Compound; System; Theory; Remark; Result
near-interfacial V_O in a stack of nitrided SiO2 on the polar basal planes of 4H-SiC; 2.1 Å into the amorphous SiO2 from interface 1, the Si face, (0001), of 4H-SiC against nitrided SiO2, total charge 0, reaction: Si-Si + HF → Si-F + H-Si; DFT (r2SCAN); "one path at one site in one model; an end point may not be fully relaxed; not checked against measurements"; "forward activation energy 0.82 eV; activation energy for the reverse reaction, Ea,r 3.31 eV; reaction energy -2.49 eV"
As–As bonded As dangling bond with two further Ga back-bonds, close to the Al2O3-on-As-terminated GaAs(001) interface; 1.6 Å into the GaAs from interface 2, the lower As-terminated (001) face of GaAs against Al2O3, total charge 0, reaction: As• + NH3 → As-NH2 + H; hybrid DFT (HSE06); "one path at one site in one model; the released atom ends up bonded, not free; an end point may not be fully relaxed; more than one step, with one saddle converged; the path dips below its start; the reactants have a lower arrangement; not checked against measurements"; forward activation energy 0.52 eV
an O vacancy near the interface of Al2SiO5 on GaN(0001); 1.1 Å into the amorphous Al2SiO5 from interface 2, the N face, (000-1), of GaN against Al2SiO5, total charge 0, reaction: among the atoms of the O vacancy + H2, a step that breaks Al-Si and H-H and forms Al-H, Al-H, Al-H, O-Si and Si-H; hybrid DFT (HSE06); "one path at one site in one model; a more direct path may be much lower; not checked against measurements"; "forward activation energy 1.89 eV; activation energy for the reverse reaction, Ea,r 2.10 eV"
normal Si-O bond in the near-interface region of SiO2 on Si-strained Si0.5Ge0.5(001); 0.8 Å into the amorphous SiO2 from interface 1, total charge 0, reaction: Si-O + H2 → Si-H + H-O; hybrid DFT (HSE06); "one path at one site in one model; not checked against measurements"; "forward activation energy 3.00 eV; activation energy for the reverse reaction, Ea,r 0.72 eV; reaction energy 2.27 eV"
an O vacancy near the interface of amorphous Hf0.5Zr0.5O2 on amorphous SiO2; 1.9 Å into the amorphous SiO2 from interface 1, total charge 0, reaction: Si-Si + H2 → Si-H + H-Si; HISS; "one path at one site in one model; may include a change elsewhere in the stack; not checked against measurements"; "forward activation energy 2.94 eV; activation energy for the reverse reaction, Ea,r 2.44 eV; reaction energy 0.50 eV"
•Si≡Si3 defect near the SiO2/Si(001) interface; 0.7 Å into the Si from interface 2, total charge -1, reaction: Si-H + H in a bond of the channel → bare Si + H2; HISS; "one path at one site in one model; the bonds that change differ from those named; the same calculation in HSE06 missed its lab check"; "forward activation energy 1.02 eV; activation energy for the reverse reaction, Ea,r 1.10 eV; reaction energy -0.07 eV"
near-interface oxygen vacancy in a-Al2O3/a-SiO2; 0.9 Å into the amorphous SiO2 from interface 1, total charge +1, reaction: Si-H-Si → Si-Si + H on a nearby anion; hybrid DFT (HSE06); "one path at one site in one model; not checked against measurements"; "forward activation energy 1.23 eV; activation energy for the reverse reaction, Ea,r 1.20 eV; reaction energy 0.03 eV"